DFT results

Y6RuIr5 (Immm, orthorhombic); DFT (r2SCAN); elastic modulus c44 58.7 GPa; elastic modulus c55 48.4 GPa; elastic modulus c66 58.8 GPa
PrFe2Ge2 (I4/mmm, tetragonal); DFT (r2SCAN); mean net atomic charge of Pr from Bader analysis 1.50 e; mean net atomic charge of Fe from Bader analysis 0.19 e; mean net atomic charge of Ge from Bader analysis -0.94 e
SrCa2Al2Ge2 (Immm, orthorhombic); DFT (r2SCAN); absorption cross section per particle volume (C_abs/V) for a small sphere immersed in water, 400 to 700 nm 12 μm²/μm³; absorption cross section per particle volume (C_abs/V) for a small sphere immersed in water, 700 to 1350 nm 4.6 μm²/μm³
Ca2NiWO6 (C2/m); r²SCAN+U; E(VB) − E(VB−1) in the spin channel of the valence-band maximum 0.00 eV